Simulation summary

When orthorhombic ZrMn₂SiC in No. 63 is calculated with r²SCAN, the elastic constant (C11) is 262 GPa, the elastic constant (C12) is 121 GPa, the elastic constant (C13) is 119 GPa, the elastic constant (C22) is 231 GPa, the elastic constant (C23) is 75.4 GPa and the elastic constant (C33) is 362 GPa. When tetragonal SrIrIn₅ in No. 123 is calculated with r²SCAN, the elastic constant (C11) is 124 GPa, the elastic constant (C12) is 32.5 GPa, the elastic constant (C13) is 38.8 GPa, the elastic constant (C33) is 99.3 GPa, the elastic constant (C44) is 38.3 GPa and the elastic constant (C66) is 33.3 GPa. We ran r²SCAN on rhombohedral Sr₃Pt₇Au₂ in No. 166 and found that its elastic constant (C11) is 214 GPa, its elastic constant (C12) is 104 GPa, its elastic constant (C13) is 91.6 GPa, its elastic constant (C33) is 241 GPa, its elastic constant (C44) is 43.1 GPa and its elastic constant (C14) is 6.5 GPa. When orthorhombic SrAgAl₂Si in No. 44 is calculated with r²SCAN, the elastic constant (C11) is 129 GPa, the elastic constant (C12) is 32.2 GPa, the elastic constant (C13) is 44.8 GPa, the elastic constant (C22) is 121 GPa, the elastic constant (C23) is 36.6 GPa and the elastic constant (C33) is 149 GPa. We ran r²SCAN on Ca2Ir3Si5 in C2/c and found that its elastic constant (C11) is 283 GPa, its elastic constant (C12) is 107 GPa, its elastic constant (C13) is 95.2 GPa, its elastic constant (C22) is 257 GPa, its elastic constant (C23) is 110 GPa and its elastic constant (C33) is 219 GPa. We ran r²SCAN on trigonal Ba₆Rh₂Pt in No. 162 and found that its elastic constant (C11) is 37.8 GPa, its elastic constant (C12) is 19.9 GPa, its elastic constant (C13) is 16.5 GPa, its elastic constant (C33) is 35.9 GPa, its elastic constant (C44) is 9.9 GPa and its elastic constant (C15) is -0.2 GPa. When monoclinic Sr₃TaO₆ in No. 14 is calculated with r²SCAN, the elastic constant (C44) is 51.0 GPa, the elastic constant (C55) is 41.9 GPa, the elastic constant (C66) is 48.5 GPa, the elastic constant (C15) is 6.9 GPa, the elastic constant (C25) is -16.1 GPa and the elastic constant (C35) is 13.8 GPa. When tetragonal Nb₅MoSn₂ in No. 115 is calculated with r²SCAN, the elastic constant (C11) is 280 GPa, the elastic constant (C12) is 137 GPa, the elastic constant (C13) is 117 GPa, the elastic constant (C33) is 324 GPa, the elastic constant (C44) is 53.1 GPa and the elastic constant (C66) is 31.9 GPa. When orthorhombic Gd₃WB₇ in No. 63 is calculated with r²SCAN, the elastic constant (C11) is 320 GPa, the elastic constant (C12) is 92.2 GPa, the elastic constant (C13) is 83.0 GPa, the elastic constant (C22) is 313 GPa, the elastic constant (C23) is 85.5 GPa and the elastic constant (C33) is 363 GPa. When Yb5Pt2 in C2/c is calculated with r²SCAN, the elastic constant (C46) is 0.3 GPa. We ran r2SCAN+U on CoTiF6 in R-3 and found that its elastic constant (C15) is -5.4 GPa. We ran r²SCAN on triclinic Al₃Si₂O₇(OH)₃ in No. 2 and found that its elastic constant (C11) is 254 GPa, its elastic constant (C12) is 78.8 GPa, its elastic constant (C13) is 82.4 GPa, its elastic constant (C22) is 292 GPa, its elastic constant (C23) is 59.4 GPa and its elastic constant (C33) is 276 GPa. We ran r²SCAN on rhombohedral Ni₁₇S₁₈ in No. 166 and found that its elastic constant (C11) is 181 GPa, its elastic constant (C12) is 81.0 GPa, its elastic constant (C13) is 74.2 GPa, its elastic constant (C33) is 158 GPa, its elastic constant (C44) is 30.5 GPa and its elastic constant (C14) is 0.4 GPa. When monoclinic SnNS in No. 14 is calculated with r2SCAN+rVV10, the elastic constant (C46) is -7.9 GPa. When monoclinic Cu₂CdB₂O₆ in No. 14 is calculated with r²SCAN, the elastic constant (C46) is 29.0 GPa. When HfRhIrSn in I-4m2 is calculated with r²SCAN, the elastic constant (C11) is 277 GPa, the elastic constant (C12) is 176 GPa, the elastic constant (C13) is 167 GPa, the elastic constant (C33) is 331 GPa, the elastic constant (C44) is 81.4 GPa and the elastic constant (C66) is 151 GPa.